{"formula": "(2×1)-reconstructed Si(100) surface with each dimer atom capped by a single H", "case": "band of the Si-H stretch of SiH bonded to three Si (3 modes per cell) at the reacting site after the step Si-H* + Hf(OMe)4 → Si-Hf(OMe)3* + MeOH, simulation cell of 1.2 nm²", "xc": "r2SCAN+rVV10", "remark": "the product may have lower forms", "lowest harmonic normal-mode frequency within the band [cm⁻¹]": 2124, "max. harmonic freq. in the band [cm⁻¹]": 2139}